Calculated properties

DFT (PBEsol) gives a Hg-for-Ga substitution in a sheet of InGaSTe (1/9 substitution) a computed highest occupied to lowest unoccupied eigenvalue gap of 0.000 eV and a computed maximum bandgap in the neighbourhood of the Fermi energy of 0.295 eV.

r2SCAN+D3(BJ) gives AsP in No. 11 a computed highest occupied to lowest unoccupied eigenvalue gap of 0.000 eV.

HISS gives a neutral Ti interstitial in Ti2Pd2InSb in Fdd2 (24-atom cell) a computed highest occupied to lowest unoccupied eigenvalue gap of 0.000 eV, a net magnetic moment of the simulation cell (spin only) of 4 μB and a maximum local spin moment of 1.334 μB.

HSE06 hybrid DFT gives a N-for-O substitution in CsK₄CuO₂Se in No. 123 (1/8 substitution) a computed highest occupied to lowest unoccupied eigenvalue gap of 1.689 eV, a net magnetic moment of the simulation cell (spin only) of 1 μB and a maximum local spin moment of 0.471 μB.

DFT-LDA gives In4Ga4As3Sb5 in Cm a computed highest occupied to lowest unoccupied eigenvalue gap of 0.000 eV.

DFT-LDA predicts that a neutral Se vacancy (site 1 of 3) in Pb6Se5Te in Pmmm (24-atom cell) has a computed highest occupied to lowest unoccupied eigenvalue gap of 0.000 eV.

r2SCAN meta-GGA gives SnGeSi₁₀ in No. 156 a computed highest occupied to lowest unoccupied eigenvalue gap of 0.106 eV.

r2SCANh predicts that H₂CuSeO₅ in No. 2 has a computed highest occupied to lowest unoccupied eigenvalue gap of 2.773 eV and a maximum local spin moment of 0.779 μB.

HSE06 hybrid DFT predicts that Mn substituting for Ag in LaAgO in P4/nmm (1 in 8) (remark: doubtful: the moment doesn't fit the electron count, so bands are partly filled on this k-mesh) has a computed highest occupied to lowest unoccupied eigenvalue gap of 0.000 eV, a net magnetic moment of the simulation cell (spin only) of 5 μB and a maximum local spin moment of 4.514 μB.

DFT (PBEsol) gives Cr substituting for Mg in wurtzite MgTe in P63mc (1 in 18) a computed highest occupied to lowest unoccupied eigenvalue gap of 0.000 eV.

optB88-vdW predicts that Ba₄SiGe in No. 166 has a computed highest occupied to lowest unoccupied eigenvalue gap of 0.221 eV.

SCAN0 gives Ti substituting for Sc in Sc2In2GaN5 in Immm (1 in 6) a computed highest occupied to lowest unoccupied eigenvalue gap of 1.667 eV, a net magnetic moment of the simulation cell (spin only) of 1 μB and a maximum local spin moment of 0.756 μB.

r2SCAN meta-GGA gives an As-for-S substitution in stannite Ag₂CdSnS₄ (1/16 substitution) a computed highest occupied to lowest unoccupied eigenvalue gap of 0.000 eV and a computed maximum bandgap in the neighbourhood of the Fermi energy of 0.257 eV.

DFT-LDA gives a Te-for-As substitution (site 3 of 4) in Ga₆PAs₄Sb in No. 25 (1/8 substitution) a computed highest occupied to lowest unoccupied eigenvalue gap of 0.000 eV.

WC predicts that a Ti-for-Zr substitution in ZrRh₃B in No. 221 (dopant: Ti, 25%) has a computed highest occupied to lowest unoccupied eigenvalue gap of 0.000 eV.

r2SCANh gives a S-for-O substitution (site 1 of 3) in Ba₂CuSi₂O₇ in No. 113 (1/28 substitution) a computed highest occupied to lowest unoccupied eigenvalue gap of 2.573 eV, a net magnetic moment of the simulation cell (spin only) of 4 μB and a maximum local spin moment of 0.747 μB.

DFT (PBEsol) gives Al substituting for Si (site 4 of 9) in Sn2GeSi9 in Pmm2 (1 in 36) a computed highest occupied to lowest unoccupied eigenvalue gap of 0.000 eV.

optB86b-vdW gives SrRuIrO₆ in No. 149 a computed highest occupied to lowest unoccupied eigenvalue gap of 0.000 eV.

DD-RSH-CAM gives a neutral missing Rb atom in RbMgBO₃ in No. 198 (supercell of 24 atoms) a computed highest occupied to lowest unoccupied eigenvalue gap of 0.000 eV, a net magnetic moment of the simulation cell (spin only) of 1 μB and a maximum local spin moment of 0.209 μB.

HSE06 hybrid DFT gives an Au-for-Pb substitution in RbPbAs in No. 186 (1/8 substitution) a computed highest occupied to lowest unoccupied eigenvalue gap of 0.000 eV.

DFT (PBEsol) gives a Ni-for-Zn substitution (site 1 of 2) in monoclinic zinc diarsenide (1/8 substitution) a computed highest occupied to lowest unoccupied eigenvalue gap of 0.000 eV.

evGW0@r2SCAN gives N substituting for O (site 6 of 12) in gamma-CuMoO4 in P-1 (1 in 24) a computed highest occupied to lowest unoccupied eigenvalue gap of 1.385 eV.

r2SCAN0 predicts that an Al-for-Ge substitution in clinopyroxene cobalt metagermanate (1/8 substitution) has a computed highest occupied to lowest unoccupied eigenvalue gap of 1.974 eV, a net magnetic moment of the simulation cell (spin only) of 25 μB and a maximum local spin moment of 3.234 μB.

HSE06 hybrid DFT predicts that an As-for-S substitution in Rb₂TaSCl₅ in No. 107 (1/4 substitution) has a computed highest occupied to lowest unoccupied eigenvalue gap of 1.093 eV, a net magnetic moment of the simulation cell (spin only) of 1 μB and a maximum local spin moment of 0.353 μB.